At the GGA-PBE level, an Al_Zr center in PbZrBa2O6 (P4/mmm) (1 out of 4) shows a unit-cell parameter a of 5.993 Å, a unit-cell parameter c of 4.270 Å, an average of the 6 shortest interatomic distances from the doping site of 1.995 Å and a relative change in volume per atom of -2.113 %.

According to DFT-LDA, fcc scandium(111) surface (8.1 Å thick film) has a N(E) within ~0.2 eV of E_F of 1.979 states/eV per atom.